formula & symmetry & system & functional & result \\
\hline
W$_{18}$O$_{49}$ (violet tungsten oxide) & P2/m & (001)-plane biaxial strain: +0.75% & r2SCAN+SOC & electronic density of states near the Fermi level (within about 0.4 eV) 0.187 states/eV per atom; strain energy E$_s$ 2.239 meV per atom; mean in-plane stress σ$_∥$ (positive = tensile) 3.635 GPa \\
HfZr$_2$Pt$_2$NiAl$_3$ & Imm2 & - & HSE12s & electronic density of states near the Fermi level (within about 0.4 eV) 0.331 states/eV per atom \\
TiBi$_4$ & Ibam & - & BEEF-vdW & electronic density of states near the Fermi level (within about 0.4 eV) 0.751 states/eV per atom \\
Ta$_3$Nb$_4$Co$_6$ & R$\bar{3}$m & (0001)-plane biaxial strain: +1.5% & DFT-PBEsol & electronic density of states near the Fermi level (within about 0.4 eV) 1.038 states/eV per atom; strain energy E$_s$ 7.364 meV per atom; mean in-plane stress σ$_∥$ (positive = tensile) 5.941 GPa \\
FeAu$_2$In & Pmmm & - & BEEF-vdW & electronic density of states near the Fermi level (within about 0.4 eV) 0.603 states/eV per atom; largest on-site spin moment 2.590 μB \\
Sr$_4$Pd$_8$Bi$_3$Sb & Fmm2 & (010)-plane biaxial strain: +3% & DFT (r2SCAN) & electronic density of states near the Fermi level (within about 0.4 eV) 0.433 states/eV per atom; strain energy E$_s$ 12.34 meV per atom; mean in-plane stress σ$_∥$ (positive = tensile) 2.564 GPa \\
InSnCu$_2$ & P$\bar{3}$m1 & P$\bar{3}$m1 configuration, 25% heteroatomic pairs & BEEF-vdW & electronic density of states near the Fermi level (within about 0.4 eV) 0.362 states/eV per atom \\
Hf$_4$NiPd$_7$Zn$_4$ & P$\bar{4}$3m & - & MGGAC & electronic density of states near the Fermi level (within about 0.4 eV) 0.567 states/eV per atom \\
GeSi4C2 & R3m & +1% biaxial strain in the (0001) plane & GFN1-xTB (tight binding) & electronic density of states near the Fermi level (within about 0.4 eV) 0.160 states/eV per atom \\
Ir$_2$Sn & Pnma & - & hybrid DFT (HSE06) & electronic density of states near the Fermi level (within about 0.4 eV) 0.340 states/eV per atom \\
MnRh2Ge4 & P4/mmm & - & DFT (LDA) & electronic density of states near the Fermi level (within about 0.4 eV) 0.613 states/eV per atom \\
PdCo3Au3In5 & P3m1 & - & DFT-PBEsol & electronic density of states near the Fermi level (within about 0.4 eV) 0.792 states/eV per atom; spin polarization P close to the Fermi level -41.83 %; largest on-site spin moment 0.908 μB \\
Pt5SSe8Te & P3m1 & +2.25% biaxial strain in the (0001) plane & vdW-DF2 & electronic density of states near the Fermi level (within about 0.4 eV) 0.290 states/eV per atom \\
Nb$_3$Co$_4$Ge$_4$ & Immm & constrained to the Hf$_3$Co$_4$Ge$_4$ lattice & hybrid DFT (HSE06) & electronic density of states near the Fermi level (within about 0.4 eV) 0.413 states/eV per atom \\
Au2GaS3 & Cc & - & DFT (r2SCAN) & electronic density of states near the Fermi level (within about 0.4 eV) 0.266 states/eV per atom \\
Y6AgIn5 & Cmmm & -0.8% uniaxial strain along [001] & DFT-PBEsol & electronic density of states near the Fermi level (within about 0.4 eV) 0.660 states/eV per atom \\